Simulation summary

Calculations on platinum lead phosphide (Pt5PbP) [P4/mmm] with r2SCAN+rVV10 yield a density of electronic states g(E) within roughly 0.2 eV on either side of the Fermi level of 0.330 states/eV per atom.
Calculations on magnesium cadmium mercury selenide (MgCdHg2Se4) [P3m1] (-1% biaxial strain parallel to (0001)) with GGA-PBEsol yield a cell volume per atom of 27.8 Å³/atom.
With HSE06+D3(BJ), we obtain for lutetium indium telluride (LuInTe3) [Cmc21] a theoretical minimum vertical band gap of 1.430 eV.
Calculations on intermetallic Mg2AgAu3Zn10 [Cm] with HSE yield a density of electronic states g(E) within roughly 0.4 eV on either side of the Fermi level of 0.236 states/eV per atom.
Calculations on strontium mercury phosphide (Sr3Hg2P4) [C2/m] with DFT-LDA (remark: without LO-TO splitting) yield a highest-frequency Γ mode without LO–TO splitting of 405 cm⁻¹.
With DFT-LDA, we obtain for C4Br6 [C2/m] a ΔEf of 0.24 eV per atom.
With HSE, we obtain for intermetallic Cr3Mo3Sn2 [R-3] a cell volume per atom of 14.8 Å³/atom.
With r²SCAN, we obtain for Lu6O6SeS2 [P-31m] a D_calc of 9.053 g cm⁻³, a mean nearest-neighbour (NN) spacing of 2.338 Å, a lattice parameter a of 6.453 Å, a unit cell dimension c of 6.555 Å and a mean Lu-site bond distance (CN = 4) of 2.231 Å.
Calculations on BaLaFeTaO6 [Cm] with GGA-PBEsol yield a net spin moment of 0.40 μ_B/atom.
With r²SCAN, we obtain for nickel indium tin antimonide (Ni4In3Sn2Sb) [P3m1] a D_calc of 8.355 g cm⁻³, a mean nearest-neighbour (NN) spacing of 2.556 Å, a lattice parameter a of 4.107 Å, a unit cell dimension c of 12.77 Å and a mean Ni-site bond distance (CN = 8) of 2.642 Å.
With TASK, we obtain for ordered W0.75Mo0.25O3 [I4mm] (under uniaxial strain of -2.4% in the [100] direction) an E_onset (α = 10 μm⁻¹) of 2.479 eV, a reflectance at 589 nm of 21.43 %, an index of refraction at 589 nm of 2.720, an index of refraction at 193 nm of 1.328 and an absorption index k at 193 nm of 1.299.
With EV93, we obtain for Al6Se5S [P3m1] (under biaxial strain of +3% in the (0001) plane, other dimensions fixed) a conduction-band effective mass of 0.57 m_0.